Compound & Space group & Theory & Remark & Highest Γ-point phonon frequency [cm⁻¹] \\
\hline
orthorhombic WGe2SiO8 & Cmm2 & PET-MAD-S 1.6 (machine-learned potential) & without LO-TO splitting & 836 \\